Computed values

Calculations on transition state 2 for oxidative attack of aqueous H2O2 on the Al-P bond of the AlP model cluster Al(OH)2(H2O)-PH2 (3 further explicit waters, etchant at 1 mol/L, multistep oxidation; at this point: Al-O forms) with ωB97M-V/SMD//B3LYP-D4 yield a Wiberg bond order (WBO) of the aluminum–phosphorus bond to the leaving group of 0.53, an IAO partial charge of the central Al of 1.39 e, an IAO charge q(P) of the leaving atom of 0.24 e and an Al-O WBO (bond being formed) of 0.11.